When HfZrTiN3 (space group P3m1) (+3% biaxial strain in the (0001) plane) is calculated with PBEsol, the perpendicular strain ε_⊥ along the (0001) normal is -2.411 %.
When rhombohedral B2 O6 Sc1 Y1 (space group #148) (+2% (0001) biaxial strain) is calculated with PBE, the perpendicular strain ε_⊥ along the (0001) normal is -2.236 %.
When trigonal Ag1 Ca1 Ga1 Sb2 (space group #156) (+2% (0001) biaxial strain) is calculated with PBEsol, the perpendicular strain ε_⊥ along the (0001) normal is -1.875 %.
When trigonal Pb6 S5 Se1 (space group #164) (+1.5% (0001) biaxial strain) is calculated with PBE, the perpendicular strain ε_⊥ along the (0001) normal is -1.501 %.
We ran r²SCAN on W2NbCrN4 (space group P3m1) (-1% biaxial strain in the (0001) plane) and found that its perpendicular strain ε_⊥ along the (0001) normal is 0.513 %.
When gamma-diindium trisulfide (+2% (0001) biaxial strain) is calculated with PBE+D3(BJ), the perpendicular strain ε_⊥ along the (0001) normal is -1.680 %.
We ran PBEsol on rhombohedral Mg1 O2 Zn1 (space group #166) (-1% (0001) biaxial strain) and found that its perpendicular strain ε_⊥ along the (0001) normal is 0.625 %.
When hexagonal In1 O3 Sc1 (space group #194) (-0.75% (0001) biaxial strain) is calculated with PBEsol, the perpendicular strain ε_⊥ along the (0001) normal is 0.549 %.
When rhombohedral Cd2 Cl1 I3 (space group #166) (+0.8% (0001) biaxial strain) is calculated with PBE+D3(BJ), the perpendicular strain ε_⊥ along the (0001) normal is -0.620 %.
When rhombohedral Ge1 Ni4 Si3 (space group #146) (-0.5% (0001) biaxial strain) is calculated with PBE, the perpendicular strain ε_⊥ along the (0001) normal is 0.558 %.
We ran LDA on Hf2Ru2AsP (space group P-6) (-1% biaxial strain in the (0001) plane) and found that its perpendicular strain ε_⊥ along the (0001) normal is 1.018 %.
We ran PBEsol on trigonal Cd3 Hg1 Te4 (space group #156) (+1% (0001) biaxial strain) and found that its perpendicular strain ε_⊥ along the (0001) normal is -0.767 %.
We ran PBE on rhombohedral Ge2 Si2 Sn1 (space group #160) (-1.2% (0001) biaxial strain) and found that its perpendicular strain ε_⊥ along the (0001) normal is 0.651 %.
We ran PBEsol on trigonal I1 Mg1 P1 Zn1 (space group #156) (+0.8% (0001) biaxial strain) and found that its perpendicular strain ε_⊥ along the (0001) normal is -0.424 %.
We ran PBEsol on InGaO3 (space group R32) (-1% biaxial strain in the (0001) plane) and found that its perpendicular strain ε_⊥ along the (0001) normal is 0.960 %.
When hexagonal Mo1 S4 V1 (space group #187) (+2% (0001) biaxial strain) is calculated with PBE+D3(BJ), the perpendicular strain ε_⊥ along the (0001) normal is -0.664 %.